DFT results

| Formula | Symmetry | Functional | Absorptive part of the interband relative permittivity at 3 eV | Absorptive part of the interband relative permittivity at 5 eV |
|---|---|---|---|---|
| monoclinic In3 Ir1 Sn1 | #12 | DFT-r2SCAN | 16 | 6.1 |
| tetragonal Rh2 Sb2 Sr1 | #139 | DFT-r2SCAN | 8.5 | 6.3 |